compound; space group; system; method; remark; formation energy with the Fermi level at midgap [eV]
Bi2Ti4O11; #15; aluminum-for-titanium substitution, 8f site at (0.15, 0.26, 0.02), most favorable growth conditions for the defect; r2SCAN with HSE06 band edges; -; 0.45
BaMgO2; #63; barium interstitial, under the most favorable growth conditions for the defect; r2SCAN with HSE06 band edges; further charges may be stable; 2.55
ZrGeO4; #88; aluminum-for-germanium substitution, under the most favorable growth conditions for the defect; r2SCAN with HSE06 band edges; -; 0.10
Bi2W2O9; #60; antisite bismuth on the tungsten sublattice, under the most favorable growth conditions for the defect; r2SCAN with HSE06 band edges; -; 3.15
MgSO4; #63; copper-for-magnesium substitution, under the most favorable growth conditions for the defect; r2SCAN with HSE06 band edges; -; 0.30
K2ZrGe2O7; #15; antisite zirconium on the germanium sublattice, under the most favorable growth conditions for the defect; r2SCAN with HSE06 band edges; -; 0.89
Ba2LaNbO6; #12; yttrium-for-barium substitution, under the most favorable growth conditions for the defect; r2SCAN with HSE06 band edges; further charges may be stable; 0.76
anti-CdCl2-type Cs2O; -; chlorine-for-oxygen substitution, under the most favorable growth conditions for the defect; r2SCAN+rVV10 with HSE06 band edges; further charges may be stable; 0.09
monoclinic AlNbO4; C2/m; Al on Nb's site, in the growth that favours it most; r2SCAN with HSE06 band edges; -; 2.76
Ba2GaNbO6; #225; lanthanum-for-barium substitution, under the most favorable growth conditions for the defect; r2SCAN with HSE06 band edges; further charges may be stable; -0.71
In2SnO5; #63; chlorine-for-oxygen substitution, 8f site at (0, 0.05, 0.12), most favorable growth conditions for the defect; r2SCAN with HSE06 band edges; further charges may be stable; -0.31
Ba2Ga6O11; Pnnm; interstitial Ba, in the growth that favours it most; r2SCAN with HSE06 band edges; further charges may be stable; 1.22
delta-BiB3O6; -; germanium-for-boron substitution, Wyckoff 4a (0.0, 0.82, 0.08), at the chemical potential limit that most favors the defect; r2SCAN with HSE06 band edges; -; 1.43
Ti3O3N2; Cmcm; N on O's site, site 4c at 0 0.75 0.25, in equilibrium with the phases into which the crystal would decompose; r2SCAN with HSE06 band edges; -; 0.70
V2O5; #62; niobium-for-vanadium substitution, 4c position, (x, y, z) = (0.37, 0.25, 0.02), μ_i fixed by equilibrium with the crystal's decomposition products; r2SCAN+rVV10 with HSE06 band edges; -; 0.87
Ba2ScO3F; #107; antisite fluorine on the oxygen sublattice, Wyckoff 2a (0, 0, 0.48), at the chemical potential limit that most favors the defect; r2SCAN with HSE06 band edges; -; -0.85
Sr3Te2S; I4/mmm; interstitial S, in the growth that favours it most; r2SCAN+rVV10 with HSE06 band edges; further charges may be stable; 0.76
HfO2; Pca21; Ru on Hf's site, in the growth that favours it most; r2SCAN with HSE06 band edges; -; 1.34
Ba4Sn3O10; #139; antisite barium on the tin sublattice, Wyckoff 2a (0, 0, 0), at the chemical potential limit that most favors the defect; r2SCAN with HSE06 band edges; -; 4.91
TiGeO4; #65; germanium interstitial, under the most favorable growth conditions for the defect; r2SCAN with HSE06 band edges; further charges may be stable; -1.76
YBiO3; #161; antisite bismuth on the yttrium sublattice, under the most favorable growth conditions for the defect; r2SCAN with HSE06 band edges; further charges may be stable; 0.35
ZrP2O7; #58; nitrogen-for-oxygen substitution, 2c site (0, 0.5, 0), most favorable growth conditions for this defect; r2SCAN with HSE06 band edges; The perfect crystal gains by a distortion that a defect or a carrier set off in another calculation, so it is probably unstable at 0 K, and these numbers are for the undistorted form; 1.52
ThNF; #166; gadolinium-for-thorium substitution, under the most favorable growth conditions for the defect; r2SCAN with HSE06 band edges; -; 0.23